| crystal | system | functional | remark | ¹¹⁵In isotropic hyperfine constant [MHz] | axial hyperfine parameter b for indium-115 (with A∥ = a + 2b) [MHz] |
|---|---|---|---|---|---|
| cubic diindium trioxide | Mo on the In site (MoIn), charge +2, spin 1/2, on the In site with 6 O at a mean 2.19 Å, about C2 symmetry, nucleus: In with 6 O at 2.16 to 2.31 Å, 3.82 Å from the atom with the most spin, mean of 2 alike | r2SCAN on HSE06 geometries | rough, as it's sensitive to the k-mesh; the isotropic part lacks core polarization | 9.06 | 0.71 |